DFT results

| Formula | Symmetry | Theory | Partial DOS of Ti 3d states at E_F per eV and Ti atom | Partial DOS of Se 4p states at E_F per eV and Se atom |
|---|---|---|---|---|
| Ti2Se | C2/m, #12 | DFT (r2SCAN) | 0.80 | 0.068 |